Simulation summary

crystal  symmetry  method  formation energy [eV/atom]
Cl<sub>6</sub>CsNb  #216  SCAN  -1.76
Cd3Pb2Se3TeS  Cm  PET-OMat-S (machine-learned potential)  -0.49